Computed values

Calculations on Ca3Ni2Ga7 (R-3m) with PBE yield a highest spin magnetic moment among all atomic sites of 0.000 Bohr magnetons. Calculations on Pb2FeO3F (P4/nmm) with PBE+U yield a highest spin magnetic moment among all atomic sites of 4.220 Bohr magnetons. Calculations on NaFeTi3O8 (Cm) with PBE+U yield a highest spin magnetic moment among all atomic sites of 4.260 Bohr magnetons. With r²SCAN, we obtain for BaFeV2O7 (Pmn21) a highest spin magnetic moment among all atomic sites of 3.940 Bohr magnetons.